DFT results

| compound | symmetry | case | method | result |
|---|---|---|---|---|
| cubic Sc2O3 | - | Gd_Sc, Wyckoff position 24d, coordinated by 6 O at an average distance of 2.12 Å | DD-RSH-CAM | nearest-neighbour Gd–O distance, charge state 0 2.21 Å; magnitude of the Gd displacement from its lattice site for defect charge 0 0.04 Å |
| ordered Hf0.5Zr0.5O2 | P2_1 | Gd_Hf, alloy with ordered site occupancies | DFT-r2SCAN | nearest-neighbour Gd–O distance, charge state 0 2.17 Å; magnitude of the Gd displacement from its lattice site for defect charge 0 0.07 Å |
| rhombohedral LaAlO3 | R-3c | Gd_Al | DD-RSH-CAM | nearest-neighbour Gd–O distance, charge state +1 2.14 Å; magnitude of the Gd displacement from its lattice site for defect charge +1 0.09 Å; nearest-neighbour Gd–O distance, charge state 0 2.14 Å; magnitude of the Gd displacement from its lattice site for defect charge 0 0.00 Å |